When the (110) surface plane of tin dioxide (space group I-42d) (8.3 Å film) is calculated with SevenNet-0 (machine-learned potential), the surface formation energy is 0.19 J m⁻².

We ran CHGNet 0.3.0 (machine-learned potential) on the (010) surface of CoAl (space group C2/m) (7.7 Å film) and found that its surface formation energy is 1.74 J m⁻².

When the (10-11) surface plane of titanium dioxide (space group P3₁21) (7.8 Å film) is calculated with PBE (remark: doubtful: it includes the strain energy of another functional's geometry), the surface formation energy is 0.32 J m⁻². Experimentally, TiO2 (rutile, P42/mnm) has a mean surface energy of 2.2 J/m² (calorimetry).

We ran PBE on the (001) surface plane of monoclinic silver carbonate (9.8 Å film) (remark: doubtful: it includes the strain energy of another functional's geometry) and found that its surface formation energy is 0.29 J m⁻².

We ran PET-OMat-S (machine-learned potential) on the (11-20) surface plane of α-nickel(II) sulfide (space group P6₃/mmc) (3.4 Å film) and found that its surface formation energy is 0.14 J m⁻².

We ran SevenNet-l3i5 (machine-learned potential) on the (100) surface plane of potassium trisulfide (space group Cmc2₁) (7.1 Å film) and found that its surface formation energy is 0.18 J m⁻².

When the (001) surface of MgSnO3 (space group C2/m) (12.0 Å film) is calculated with SevenNet-0 (machine-learned potential), the surface formation energy is 0.82 J m⁻².

When the (001) surface of Mn2IrPt (space group C2/m) (4.3 Å film) is calculated with PBE (remark: not the ground state; doubtful: it includes the strain energy of another functional's geometry), the surface formation energy is 1.45 J m⁻².